Computed values

formula  symmetry  system  theory  remark  result
manganese ruthenium zinc carbide Mn2RuZnC  P4/mmm, tetragonal  -  PET-OMat-S (machine-learned potential)  not the ground state  bulk modulus 122 GPa
SnSeHBr  R3m, rhombohedral  -  DFT (LDA)  -  density of states within about 0.2 eV of the Fermi level 0.547 states/eV per atom; mean Fermi velocity 3.851 10⁵ m/s; elastic constant C11 -6.66 GPa; elastic constant C12 123.2 GPa; elastic constant C13 44.65 GPa; elastic constant C33 85.16 GPa
intermetallic PdPt4  C2/m, monoclinic  uniaxially strained by +0.5% along [010]  DFT-r2SCAN  -  volume 15.3 Å³/atom
tungsten dioxide  Pbcn, orthorhombic  -  DFT-PBEsol  -  reflectance at 589 nm 26.65 %; refractive index at 589 nm 2.458; extinction coefficient at 589 nm 1.203; refractive index at 193 nm 1.883; extinction coefficient at 193 nm 1.080
intermetallic Zr5Al3  I4/mcm, tetragonal  uniaxially strained by -2.25% along [001]  EAM (force field)  -  energy relative to the unstrained cell 4.004 meV/atom; uniaxial stress, positive in tension -2.687 GPa
intermetallic MnFe2In3  P4/mmm, tetragonal  -  DFT-PBEsol  not the ground state  density 8.817 g/cm³; mean distance to the nearest neighbour 2.787 Å; lattice constant a 2.912 Å; lattice constant c 11.35 Å; mean distance from the Fe site to its 14 nearest neighbours 2.958 Å
strontium nickelate  P6_3mc, hexagonal  -0.75% equibiaxial strain in (11-20)  PBEsol+DMFT  -  calculated band gap 1.95 eV
hafnium zirconium boride HfZrB4  P6/mmm, hexagonal  -2% equibiaxial strain in (10-10)  DFT (LDA)  -  density of states within about 0.2 eV of the Fermi level 0.098 states/eV per atom; energy relative to the unstrained cell 16.62 meV/atom; mean in-plane stress, positive in tension -14.25 GPa
Ru2Co3Ag3  Pmm2  -  SevenNet-l3i5 (machine-learned potential)  -  formation energy 0.47 eV/atom
iridium boride Ir2B3  P6_3/mmc, hexagonal  -  HSE03  -  volume 10.0 Å³/atom
AgMnS2  P63/mmc  -  PBEsol+SOC  -  density of states within about 0.2 eV of the Fermi level 0.403 states/eV per atom; largest spin moment on one atom 2.049 μB; largest orbital moment on one atom, in size 0.009 μB
GaB2NAs2  P3m1  -  HISS  -  calculated band gap 1.39 eV
tungsten aluminum oxide WAlO4  P-42_1m, tetragonal  -  N12  doubtful: it includes the strain energy of another functional's geometry  energy relative to the Cmmm order 98.72 meV/atom
intermetallic MgPt2  Pnma, orthorhombic  -  DFT (LDA)  -  density of states within about 0.4 eV of the Fermi level 0.449 states/eV per atom
SbS2  C2/m  +3% biaxial strain in the (001) plane, other dimensions held  DFT (LDA)  -  calculated smallest direct gap 1.095 eV
Cd4Mn6TeS3Se6  Pm, monoclinic  using the Cd4Zn6TeS3Se6 cell parameters  DFT-PBEsol  -  net magnetic moment 1.46 μB/atom